adsorbed HO2 on alpha-cristobalite SiO2(101), 4.9 single SiOH/nm², molecular adsorption, coverage 0.61 nm⁻²
functional: ωB97M-V//r2SCAN+rVV10
remark: the same calculation in r2SCAN+rVV10 missed its lab check
adsorption energy E_ads (negative = exothermic): -0.67 eV

SiH3 adsorbate on NH2/NH-terminated β-Si3N4(0001) (6.0 NH2 nm⁻², 6.0 NH nm⁻²), molecular adsorption, coverage 0.67 nm⁻²
functional: RPBE-D3//r2SCAN+rVV10
remark: not checked against measurements
adsorption energy E_ads (negative = exothermic): -0.28 eV

Al(CH3CH(CH2)CH3)Cl2 on the Al-terminated RuAl(100) surface
functional: RPBE//rev-vdW-DF2
remark: the same calculation in rev-vdW-DF2 missed its lab check
E_ads (negative if bound): -1.20 eV
formation energy relative to Al(s), CH4(g), HCl(g) and H2(g): -0.14 eV

CH4(ads) on β-Mo2N(001) (Mo/N-term.)
functional: rev-vdW-DF2
remark: this method missed its lab check
E_ads (negative if bound): -0.21 eV

CH3CH(CH3)NCH2 adsorbed on the (010) surface of NiSi with mixed Ni/Si termination (lattice parameters b < a < c)
functional: r2SCAN+rVV10//rev-vdW-DF2
remark: the same calculation in rev-vdW-DF2 missed its lab check
E_ads (negative if bound): -2.91 eV
formation energy (gas-phase references: CH4, NH3, H2): 1.80 eV

SiH3(NMe2) adsorbed on hydroxylated monoclinic HfO2(-111), with 2.3 terminal OH, 2.3 bridging OH and 2.3 H2O per nm², coverage 0.76 per nm², intact
functional: r2SCAN+rVV10
remark: not checked against measurements
adsorption energy E_ads (negative = exothermic): -1.01 eV

In(acac)3 on hydroxylated α-Al2O3(0001) (15.3 bridging OH/nm²), molecular adsorption, coverage 0.73 nm⁻²
functional: ωB97M-V//r2SCAN+rVV10
remark: not checked against measurements
adsorption energy E_ads (negative = exothermic): -2.07 eV

CO2 adsorbed on Sc/Si-terminated ScSi(010) (axes c < a < b)
functional: RPBE//rev-vdW-DF2
remark: the same calculation in rev-vdW-DF2 missed its lab check; the program warned about an electronic state
E_ads (negative if bound): -1.39 eV
formation energy (gas-phase references: H2O, CH4, H2): 0.63 eV

AlMe2Cl adsorbed on AlN(0001), with OH on three in four of the top Al atoms and H2O on the rest, molecular adsorption, coverage 1.00 nm⁻²
functional: RPBE-D3//r2SCAN+rVV10
remark: not checked against measurements; the slab has an unscreened polarization field; counts from the monomer, though the vapour can be largely dimers; the surface is metastable, as it has a lower form
adsorption energy E_ads (negative = exothermic): -1.37 eV

SiCl3OH/Mo3Si(110) (Si-terminated)
functional: optB88-vdW//rev-vdW-DF2
remark: the same calculation in rev-vdW-DF2 missed its lab check
E_ads (negative if bound): -0.68 eV
ΔE_form (ref. H2O(g), SiH4(g), HCl(g), H2(g)): -4.07 eV

Hf(NMe2)4 adsorbed on TiN(111), with a full layer of NH in the places of the next N, molecular adsorption, coverage 0.68 nm⁻²
functional: vdW-DF2
remark: not checked against measurements; an idealized termination
adsorption energy E_ads (negative = exothermic): -0.73 eV

MeSH adsorbed on hydroxylated anatase TiO2(001), with 4.7 terminal OH per nm², molecular adsorption, coverage 0.78 nm⁻²
functional: r2SCAN+rVV10
remark: not checked against measurements; the real surface's reconstruction is left out
adsorption energy E_ads (negative = exothermic): -0.60 eV

InMe3 adsorbed on a free monolayer of WSe2, molecular adsorption, coverage 0.66 nm⁻²
functional: ωB97M-V//r2SCAN+rVV10
remark: not checked against measurements
adsorption energy E_ads (negative = exothermic): -0.64 eV

H2S on Si0.5Ge0.5(100) whose Si–Ge dimers carry OH on Si and H on Ge, alternating sides along the row, molecular adsorption, coverage 0.82 nm⁻²
functional: rev-vdW-DF2//r2SCAN+rVV10
remark: not checked against measurements; one random arrangement of the alloy
adsorption energy E_ads (negative = exothermic): -0.43 eV

Hf(MeCp)2Me(OMe) adsorbed on bare Mo(110), coverage 0.65 per nm², intact
functional: r2SCAN+rVV10
remark: this method missed its lab check; partly dissociated, with a bond stretched by over 18%; at best metastable, as a reacted form is lower in r2SCAN+rVV10
adsorption energy E_ads (negative = exothermic): -2.38 eV

SOCl2 on the 2×1 reconstructed Si(100) surface terminated by one H per dimer atom, molecular adsorption, coverage 0.85 nm⁻²
functional: ωB97M-V//r2SCAN+rVV10
remark: not checked against measurements; at best metastable, as a reacted form is lower in r2SCAN+rVV10
adsorption energy E_ads (negative = exothermic): -0.40 eV

Hf(NEtMe)4 adsorbed on hydroxylated hexagonal La2O3(0001), with 10.0 OH per nm², molecular adsorption, coverage 0.83 nm⁻²
functional: HSE06-D3//r2SCAN+rVV10
remark: not checked against measurements; one of several forms of this termination; the surface is metastable, as it has a lower form; a bond of the surface opens
adsorption energy E_ads (negative = exothermic): -2.13 eV

SiH3Cl adsorbed on the Si-terminated (112) surface of tetragonal WSi2
functional: rev-vdW-DF2
remark: this method missed its lab check
E_ads (negative if bound): -0.34 eV
formation energy (gas-phase references: SiH4, HCl, H2): -1.09 eV

H2S on fluorinated m-ZrO2(001) (7.5 bridging F/nm²), molecular adsorption, coverage 0.93 nm⁻²
functional: ωB97M-V//r2SCAN+rVV10
remark: not checked against measurements
adsorption energy E_ads (negative = exothermic): -0.84 eV

HCHO on clean Co(0001), molecular adsorption, coverage 1.19 nm⁻²
functional: vdW-DF2
remark: the same calculation in r2SCAN+rVV10 missed its lab check
adsorption energy E_ads (negative = exothermic): -0.54 eV

SiH4 adsorbed on InP(100)-(2×2), ending in P dimers with one H each, coverage 0.72 per nm², intact
functional: RPBE-D3//r2SCAN+rVV10
remark: not checked against measurements
adsorption energy E_ads (negative = exothermic): -0.27 eV

O3 adsorbed on the MeCp-precovered Ir(111) surface (1.9 MeCp/nm²), in-plane cell area 1.61 nm²
functional: rev-vdW-DF2
remark: this method missed its lab check on clean surfaces; includes a transfer of charge that depends on the cell, and is probably overstated; an adsorbed state may be short-lived; only a state on top of the layer, and a chemisorbed one may have been missed; it may split as it lands
E_ads (negative if bound): -0.92 eV

Ta(NtBu)(NEt2)3 adsorbed on bare C54-TiSi2(001), molecular adsorption, coverage 0.64 nm⁻²
functional: rev-vdW-DF2
remark: not checked against measurements; partly dissociated, with a bond stretched by over 18%; the thin slab distorts; the surface is metastable, as it has a lower form; at best metastable, as a reacted form is lower in r2SCAN+rVV10; a bond of the surface opens
adsorption energy E_ads (negative = exothermic): -2.36 eV

Al(N(CH3)2)2(dmap) adsorbed on Al/Ni-terminated NiAl(110), dmap: 1-dimethylamino-2-propoxide
functional: RPBE//rev-vdW-DF2
remark: the same calculation in rev-vdW-DF2 missed its lab check
E_ads (negative if bound): -0.25 eV
formation energy relative to Al(s), CH4(g), H2O(g), NH3(g) and H2(g): 8.67 eV